Calculated properties

crystal; symmetry; case; theory; result
C22H14N2; P21/c; at 6 GPa; LDA; theoretical lowest direct bandgap 1.842 eV
PdNiRb2Cs2Se4; Pmm2, orthorhombic; -; PET-OMat-S (machine-learned potential); compression modulus 26 GPa
B19 PtMo; -; -1.5% (001) biaxial strain; r²SCAN; "near-Fermi-level density of states (DOS, window half-width ≈ 0.2 eV) 0.598 states/eV per atom; mean magnitude of the group velocity on the Fermi surface 4.326 10⁵ m/s; elastic strain energy 13.03 meV/atom; mean biaxial stress (tension positive) -9.716 GPa"
WNb2HfC3; R3m, rhombohedral; 3 GPa; SOGGA11; near-Fermi-level density of states (DOS, window half-width ≈ 0.2 eV) 0.367 states/eV per atom